Computed values

TASK predicts that near-interface oxygen vacancy in a-HfO<sub>2</sub>/a-InGa<sub>3</sub>Zn<sub>2</sub>O<sub>8</sub> (within non-crystalline InGa<sub>3</sub>Zn<sub>2</sub>O<sub>8</sub>, 1.4 Å from interface no. 1) (remark: one site in one model; one charge is only metastable; the glass itself may hold the carrier; includes a wider rearrangement of the stack; a lower structure may be missing; the same calculation in HSE06 missed its lab check) has an E(+2/0) − E<sub>V</sub>, with E<sub>V</sub> of amorphous InGa<sub>3</sub>Zn<sub>2</sub>O<sub>8</sub> of 2.77 eV.
TASK gives near-interface oxygen vacancy in a-Al<sub>2</sub>O<sub>3</sub>/a-InGa<sub>3</sub>Zn<sub>2</sub>O<sub>8</sub> (a-InGa<sub>3</sub>Zn<sub>2</sub>O<sub>8</sub> side, 4.0 Å from interface 1, local coordination 2 Ga + 1 In) (remark: one site in one model; a metastable level in HSE06; the same calculation in HSE06 missed its lab check) an E(+1/0) − E<sub>V</sub>, with E<sub>V</sub> of amorphous InGa<sub>3</sub>Zn<sub>2</sub>O<sub>8</sub> of 1.29 eV.